DFT results

* process TaCl2Br(g) + e⁻ → TaCl2(g) + Br⁺(g) + 2e⁻: PBE0-D3(BJ)//ωB97X-D3(BJ) (remark: not checked against measurements; a ground state's spin is unsure) reaction threshold energy from thermochemistry at 0 K 15.81 eV
* gas-phase dissociative ionization e⁻ + ZrF4(NMe3) → ZrF4 + NMe3⁺ + 2 e⁻: r2SCAN-D4//ωB97X-D3(BJ) (remark: not checked against measurements) reaction threshold energy from thermochemistry at 0 K 8.58 eV
* gas-phase negative ion formation via e⁻ + GeFCl → GeF⁻ + Cl: ωB97M-V//ωB97X-D3(BJ) (remark: not checked against measurements) reaction threshold energy from thermochemistry at 0 K 3.32 eV
* gas-phase dissociative electron attachment e⁻ + SnH3Me → SnH3⁻ + CH3: r2SCAN-D4//ωB97X-D3(BJ) (remark: not checked against measurements) reaction threshold energy from thermochemistry at 0 K 0.81 eV
* gas-phase ion-pair formation e⁻ + Mo(iPrCp)2H → Mo(iPrCp)H⁺ + iPrCp⁻ + e⁻: ωB97M-V//ωB97X-D3(BJ) (remark: not checked against measurements; a ground state's spin is unsure) reaction threshold energy from thermochemistry at 0 K 9.37 eV
* the gas-phase dissociative ionization e⁻ + BH2Me → BH2⁺ + CH3 + 2 e⁻: r2SCAN-D4//ωB97X-D3(BJ) (remark: not checked against measurements) reaction threshold energy from thermochemistry at 0 K 12.75 eV
* the gas-phase dissociative electron attachment e⁻ + SiH2(iPr) → SiH2 + iPr⁻: B2GP-PLYP-D3(BJ)//ωB97X-D3(BJ) (remark: not checked against measurements) reaction threshold energy from thermochemistry at 0 K 2.81 eV
* the gas-phase dissociative ionization e⁻ + LaCl2(OMe) → LaCl2 + OCH3⁺ (rearranged) + 2 e⁻: B2GP-PLYP-D3(BJ)//ωB97X-D3(BJ) (remark: not checked against measurements) reaction threshold energy from thermochemistry at 0 K 12.13 eV
* gas-phase dissociative ionization e⁻ + SnCl3(SMe) → SnCl2(SMe)⁺ + Cl + 2 e⁻: r2SCAN-D4//ωB97X-D3(BJ) (remark: not checked against measurements) reaction threshold energy from thermochemistry at 0 K 11.41 eV
* gas-phase dissociative ionization e⁻ + Ir(CO)(PMe3) → Ir(CO)⁺ + PMe3 + 2 e⁻: PBE0-D3(BJ)//ωB97X-D3(BJ) (remark: not checked against measurements) reaction threshold energy from thermochemistry at 0 K 10.99 eV
* gas-phase dissociative ionization e⁻ + AlEt2 → AlEt + C2H5⁺ + 2 e⁻: PBE0-D3(BJ)//ωB97X-D3(BJ) (remark: not checked against measurements) reaction threshold energy from thermochemistry at 0 K 9.90 eV
* the gas-phase dissociative ionization e⁻ + IrCl2Br → IrClBr⁺ + Cl + 2 e⁻: CCSD(T)//ωB97X-D3(BJ) (remark: not checked against measurements; a ground state's spin is unsure) reaction threshold energy from thermochemistry at 0 K 12.28 eV
* the gas-phase ion-pair formation e⁻ + GeMe3(SiH3) → GeMe3⁺ + SiH3⁻ + e⁻: ωB97M-V//ωB97X-D3(BJ) (remark: not checked against measurements) reaction threshold energy from thermochemistry at 0 K 7.94 eV
* gas-phase dipolar dissociation e⁻ + W(CO)2(PH3) → W(CO)(PH3)⁻ + CO⁺ + e⁻: r2SCAN-D4//ωB97X-D3(BJ) (remark: not checked against measurements) reaction threshold energy from thermochemistry at 0 K 15.62 eV
* reaction TeS2(g) + e⁻ → TeS(g) + S⁻(g): PBE0-D3(BJ)//ωB97X-D3(BJ) (remark: not checked against measurements) reaction threshold energy from thermochemistry at 0 K 0.49 eV
* gas-phase ion-pair dissociation e⁻ + WH2 → WH⁺ + H⁻ + e⁻: r2SCAN-D4//ωB97X-D3(BJ) (remark: not checked against measurements) reaction threshold energy from thermochemistry at 0 K 10.36 eV
* the gas-phase dissociative ionization e⁻ + GeI → Ge⁺ + I + 2 e⁻: CCSD(T)//ωB97X-D3(BJ) (remark: not checked against measurements) reaction threshold energy from thermochemistry at 0 K 10.57 eV
* the gas-phase ion-pair formation e⁻ + ReO3(OMe) → ReO2(OMe)⁺ + O⁻ + e⁻: B2GP-PLYP-D3(BJ)//ωB97X-D3(BJ) (remark: not checked against measurements) reaction threshold energy from thermochemistry at 0 K 13.59 eV
* process C2F5Cl(g) + e⁻ → CF3CFCl(g) + F⁺(g) + 2e⁻, parent molecule: chloropentafluoroethane: B2GP-PLYP-D3(BJ)//ωB97X-D3(BJ) (remark: this method's mean absolute error is over its lab check's limit) reaction threshold energy from thermochemistry at 0 K 22.21 eV
* the gas-phase dissociative ionization e⁻ + Ti(MeCp)F3 → Ti(MeCp)F2⁺ + F + 2 e⁻: PBE0-D3(BJ)//ωB97X-D3(BJ) (remark: not checked against measurements) reaction threshold energy from thermochemistry at 0 K 12.76 eV
* reaction IrO2Br(g) + e⁻ → IrO2(g) + Br⁻(g): PBE0-D3(BJ)//ωB97X-D3(BJ) (remark: not checked against measurements) reaction threshold energy from thermochemistry at 0 K -0.21 eV
* gas-phase ion-pair formation e⁻ + GaH3(NHMe2) → GaH2(NHMe2)⁺ + H⁻ + e⁻: r2SCAN-D4//ωB97X-D3(BJ) (remark: not checked against measurements) reaction threshold energy from thermochemistry at 0 K 8.26 eV
* gas-phase GeCl3⁺ production via e⁻ + GeCl3(OH) → GeCl3⁺ + OH + 2e⁻: r2SCAN-D4//ωB97X-D3(BJ) (remark: not checked against measurements) reaction threshold energy from thermochemistry at 0 K 12.55 eV
* fragmentation of a free HfF molecule into Hf⁺ + F⁻ by inelastic electron scattering: ωB97M-V//ωB97X-D3(BJ) (remark: not checked against measurements; includes a large, rough spin-orbit shift; spin-contaminated; an atom's spin-orbit lowering may be too small) reaction threshold energy from thermochemistry at 0 K 9.99 eV